When a vacancy on the B sublattice paired with a H interstitial defect (V_B–H_i) in hexagonal boron nitride (at the measured lattice, charge 0, Cs symmetry, atom: the defect's H, with 1 N as neighbours) is calculated with DFT-r2SCAN, the H...N separation to the closest acceptor toward which the N-H bond is directed is 1.94 Å, the D···A distance (N–H···N, nearest acceptor faced by the bond) is 2.74 Å and the angle at H between the donor N and the nearest acceptor (N) that the N-H group faces is 133 °.
We ran DFT-r2SCAN on an Al dopant on a Si site paired with a H interstitial defect (Al_Si–H_i) in beta-silicon nitride (space group P63/m) (charge 0, C1 symmetry, atom: the defect's H, with 1 N as neighbours) and found that its H...N separation to the closest acceptor toward which the N-H bond is directed is 1.68 Å, its D···A distance (N–H···N, nearest acceptor faced by the bond) is 2.74 Å and its angle at H between the donor N and the nearest acceptor (N) that the N-H group faces is 177 °.
When a H interstitial defect paired with a N self-interstitial (H_i–N_i) in GaN (gallium nitride) (defect charge +1, C1 point symmetry) is calculated with DFT-r2SCAN, the H···N distance from the defect H atom to the nearest acceptor it points toward is 2.072 Å, the d(N–H) at the defect is 1.032 Å and the total spin magnetic moment is 1 μB.